revPBE0 gives ramsdellite-type TiO2 a median of the energy distribution of optical transitions of 8.512 eV.

MACE-MPA-0 (machine-learned potential) predicts that IrRh2Co4 (space group C2/m) has a bulk modulus B0 of 234 GPa.